Calculated properties

triclinic KSnS3 (P-1); WC; volume: 27.4 Å³ per atom
monoclinic Ag2HgSnS3Se (Cm); r²SCAN; shortest distance from Sn to its first shell of neighbours: 2.423 Å; longest distance from Sn to its first shell of neighbours: 2.553 Å
tetragonal ZrZn2Ga (P4/mmm); LDA (remark: doubtful: it includes the strain energy of another functional's geometry); formation energy: -0.46 eV per atom
monoclinic Rb2AuLiSe2 (C2/m); r²SCAN; volume: 34.9 Å³ per atom